| Crystal | Case | Functional | Remark | Result |
|---|---|---|---|---|
| Cu(H₂O)₄+ + C₄H₄NO₂- = Cu(C₄H₄NO₂)(H₂O) + 3 H₂O (in aqueous solution) | ligand, in any protonation state: succinimidate | PBE0-D3(BJ)/SMD//B3LYP-D4 with no outer waters | the same calculation in ωB97M-V/SMD missed its lab check; the method's mean absolute error on like measurements is 8.8 log units | log10 of the stability constant at 25 °C 13.3 |
| one Ti atom on free-standing monolayer 1H-MoS2 with three empty S columns about one ring | - | HSE06+rVV10 on r²SCAN+rVV10 geometries | not checked against measurements; assumes that the spin changes freely; leaving the opening costs more | through-plane migration barrier across the sheet from the landing site 1.74 eV |